niobium(IV) carbide (P-6m2, #187) by WC -> electronic density of states near the Fermi level (within about 0.2 eV) 0.830 states/eV per atom, average Fermi velocity 3.632 10⁵ m/s
C15 CaPd2 (Fd-3m) by GGA-PBE -> electronic density of states near the Fermi level (within about 0.2 eV) 0.567 states/eV per atom
Ga2Sb3N4As (Imm2, #44), lattice fixed to that of Ga2Al3N4As by GGA-PBEsol (remark: doubtful) -> electronic density of states near the Fermi level (within about 0.2 eV) 0.306 states/eV per atom
SrCaCu2O4 (I4/mmm, #139) by PW91 -> electronic density of states near the Fermi level (within about 0.2 eV) 0.191 states/eV per atom
NiVAs2 (Pmn21), -1.6% uniaxial strain along [100] by GGA-PBE -> electronic density of states near the Fermi level (within about 0.2 eV) 0.536 states/eV per atom, spin polarization around the Fermi energy -45.33 %, largest on-site spin moment 0.957 μ_B
Cu3Au5 (I4/mmm), -1.6% uniaxial strain along [110] by GGA-PBEsol -> electronic density of states near the Fermi level (within about 0.2 eV) 0.282 states/eV per atom, strain energy 0.832 meV/atom, applied uniaxial stress (σ > 0 for tension) -1.044 GPa
aluminium, at p = 3 GPa by GGA-PBEsol -> electronic density of states near the Fermi level (within about 0.2 eV) 0.370 states/eV per atom, average Fermi velocity 14.91 10⁵ m/s
NbWMoSi6 (Fmm2, #42), (001)-plane biaxial strain: +2.4% by r²SCAN -> electronic density of states near the Fermi level (within about 0.2 eV) 0.285 states/eV per atom, ⟨σ∥⟩ (tension positive) 11.49 GPa
Ag2CuSn (Pmm2, #25), -1% [010] uniaxial strain by GGA-PBEsol -> electronic density of states near the Fermi level (within about 0.2 eV) 0.260 states/eV per atom, strain energy 0.507 meV/atom, applied uniaxial stress (σ > 0 for tension) -1.022 GPa
Sr2ScMnO5F (Pmmm) by r²SCAN (remark: not the ground state; doubtful) -> electronic density of states near the Fermi level (within about 0.2 eV) 0.078 states/eV per atom, spin polarization around the Fermi energy 23.94 %
Pb2SbVO6 (Amm2, #38), +2% [010] uniaxial strain by LDA -> electronic density of states near the Fermi level (within about 0.2 eV) 0.349 states/eV per atom, spin polarization around the Fermi energy 82.94 %, largest on-site spin moment 1.245 μ_B
PbSi2CGe2 (Imm2, #44), lattice fixed to that of SnSi2CGe2 by optB86b-vdW -> electronic density of states near the Fermi level (within about 0.2 eV) 0.279 states/eV per atom
MoReS6 (P4/m, #83) by GGA-PBEsol -> electronic density of states near the Fermi level (within about 0.2 eV) 0.358 states/eV per atom
HfTi3Si2Ge2 (Pm), at 6 GPa by GGA-PBEsol -> electronic density of states near the Fermi level (within about 0.2 eV) 0.269 states/eV per atom
AsRuO3 (R3m), +1.6% biaxial strain in the (0001) plane by LDA -> electronic density of states near the Fermi level (within about 0.2 eV) 0.600 states/eV per atom, strain energy 4.043 meV/atom, ⟨σ∥⟩ (tension positive) 3.391 GPa
WHfSi2 (Pmc2_1, #26) by GGA-PBEsol -> electronic density of states near the Fermi level (within about 0.2 eV) 0.601 states/eV per atom